With DFT-r2SCAN, we obtain for tetragonal GaGe4Pt3Sr2 [P-4m2] an electrons per atom (filled shells, Pt 5d) of 9.1, a band centre from the Fermi level (filled shells, Pt 5d) of -3.69 eV, an electrons per atom (filled shells, Ga 4s) of 1.2, a band centre from the Fermi level (filled shells, Ga 4s) of -6.64 eV, an electrons per atom (filled shells, Ga 4p) of 2.2 and a band centre from the Fermi level (filled shells, Ga 4p) of -4.24 eV.
Calculations on monoclinic C11H16Ag4I4N4 [P2/c] with r2SCAN+rVV10 yield an electrons per atom (filled shells, Ag 4d) of 9.9, a band centre from the valence band top (filled shells, Ag 4d) of -2.87 eV, an electrons per atom (filled shells, C 2p) of 2.8, a band centre from the valence band top (filled shells, C 2p) of -5.52 eV, an electrons per atom (filled shells, N 2p) of 3.4 and a band centre from the valence band top (filled shells, N 2p) of -5.17 eV.
Calculations on V2MoSn [P4/mmm] with DFT-r2SCAN yield an electrons per atom (filled shells, V 3d) of 4.0, a band centre from the Fermi level (filled shells, V 3d) of -1.95 eV, an electrons per atom (filled shells, Mo 4d) of 5.4, a band centre from the Fermi level (filled shells, Mo 4d) of -2.69 eV, an electrons per atom (filled shells, Sn 5s) of 1.3 and a band centre from the Fermi level (filled shells, Sn 5s) of -8.68 eV.
Calculations on tetragonal AgBaSe4Te2 [I-42m] with r2SCAN+rVV10 yield an electrons per atom (filled shells, Te 5p) of 3.7, a band centre from the Fermi level (filled shells, Te 5p) of -3.33 eV, an electrons per atom (filled shells, Se 4p) of 4.7 and a band centre from the Fermi level (filled shells, Se 4p) of -2.65 eV.
Calculations on monoclinic Ce2EuK3O6 [C2/m] with r2SCAN+U yield an electrons per atom (filled shells, Eu 5d) of 1.0, a band centre from the Fermi level (filled shells, Eu 5d) of -3.93 eV, an electrons per atom (filled shells, Eu 4f) of 6.5, a band centre from the Fermi level (filled shells, Eu 4f) of -0.74 eV, an electrons per atom (filled shells, O 2p) of 4.9 and a band centre from the Fermi level (filled shells, O 2p) of -3.64 eV.
With DFT-r2SCAN, we obtain for rhombohedral BiO12Tl2W3 [R-3m] an electrons per atom (filled shells, Bi 6p) of 1.1, a band centre from the Fermi level (filled shells, Bi 6p) of -5.12 eV, an electrons per atom (filled shells, W 5d) of 3.0, a band centre from the Fermi level (filled shells, W 5d) of -5.61 eV, an electrons per atom (filled shells, O 2p) of 4.8 and a band centre from the Fermi level (filled shells, O 2p) of -3.75 eV.
Calculations on monoclinic Ca3N4 [C2/m] with DFT-r2SCAN yield an electrons per atom (filled shells, N 2p) of 4.0 and a band centre from the Fermi level (filled shells, N 2p) of -3.31 eV.
Calculations on tetragonal C2La3N3Rh2 [I4/mmm] with DFT-r2SCAN yield an electrons per atom (filled shells, C 2p) of 2.7, a band centre from the Fermi level (filled shells, C 2p) of -6.00 eV, an electrons per atom (filled shells, N 2p) of 3.8 and a band centre from the Fermi level (filled shells, N 2p) of -4.02 eV.
With DFT-r2SCAN, we obtain for La2Y3Si4 [P21/c] an electrons per atom (filled shells, La 5d) of 2.2, a band centre from the Fermi level (filled shells, La 5d) of -2.00 eV, an electrons per atom (filled shells, La 4f) of 0.1, a band centre from the Fermi level (filled shells, La 4f) of -1.55 eV, an electrons per atom (filled shells, Y 4d) of 2.0 and a band centre from the Fermi level (filled shells, Y 4d) of -2.06 eV.
Calculations on monoclinic Ce2O6Rb3Sr [C2/m] with r2SCAN+U yield an electrons per atom (filled shells, Rb 4p) of 5.9, a band centre from the Fermi level (filled shells, Rb 4p) of -12.40 eV, an electrons per atom (filled shells, Ce 5d) of 1.4, a band centre from the Fermi level (filled shells, Ce 5d) of -3.95 eV, an electrons per atom (filled shells, Ce 4f) of 1.0 and a band centre from the Fermi level (filled shells, Ce 4f) of -1.42 eV.
Calculations on Ca3Mn3(AsO4)4 [P21/c] with r2SCAN+U yield an electrons per atom (filled shells, Mn 3d) of 5.2, a band centre from the valence band top (filled shells, Mn 3d) of -2.53 eV, an electrons per atom (filled shells, As 4s) of 0.5, a band centre from the valence band top (filled shells, As 4s) of -9.33 eV, an electrons per atom (filled shells, As 4p) of 1.2 and a band centre from the valence band top (filled shells, As 4p) of -5.74 eV.
With DFT-r2SCAN, we obtain for Mg4AgIn2 [Cmmm] an electrons per atom (filled shells, Ag 4d) of 9.8, a band centre from the Fermi level (filled shells, Ag 4d) of -5.47 eV, an electrons per atom (filled shells, In 5s) of 1.6, a band centre from the Fermi level (filled shells, In 5s) of -5.52 eV, an electrons per atom (filled shells, In 5p) of 3.1 and a band centre from the Fermi level (filled shells, In 5p) of -2.60 eV.
Calculations on triclinic potassium tricyanomethide [P-1] with DFT-r2SCAN yield an electrons per atom (filled shells, K 3p) of 6.0, a band centre from the valence band top (filled shells, K 3p) of -12.06 eV, an electrons per atom (filled shells, C 2p) of 2.5, a band centre from the valence band top (filled shells, C 2p) of -5.39 eV, an electrons per atom (filled shells, N 2p) of 3.6 and a band centre from the valence band top (filled shells, N 2p) of -3.62 eV.
Calculations on hexagonal In12Pd7Sr2 [P-6] with DFT-r2SCAN yield an electrons per atom (filled shells, Pd 4d) of 9.4, a band centre from the Fermi level (filled shells, Pd 4d) of -3.24 eV, an electrons per atom (filled shells, In 5s) of 1.1, a band centre from the Fermi level (filled shells, In 5s) of -5.75 eV, an electrons per atom (filled shells, In 5p) of 2.1 and a band centre from the Fermi level (filled shells, In 5p) of -3.21 eV.
Calculations on monoclinic Ge2La6Se3Si [C2/m] with r2SCAN+rVV10 yield an electrons per atom (filled shells, La 5d) of 2.0, an electrons per atom (filled shells, La 4f) of 0.1, a band centre from the Fermi level (filled shells, La 4f) of -1.33 eV, an electrons per atom (filled shells, Ge 4s) of 1.4, a band centre from the Fermi level (filled shells, Ge 4s) of -7.09 eV and an electrons per atom (filled shells, Ge 4p) of 3.1.
With DFT-r2SCAN, we obtain for monoclinic Ac2LaNpO8 [P2/m] an electrons per atom (filled shells, O 2p) of 4.6 and a band centre from the valence band top (filled shells, O 2p) of -1.98 eV.